At the r2SCAN level, the (112̄0) facet of NiAs-type titanium monoselenide (slab thickness = 6.7 Å) shows a density of electronic states g(E) within roughly 0.2 eV on either side of the Fermi level of 0.658 states/eV per atom.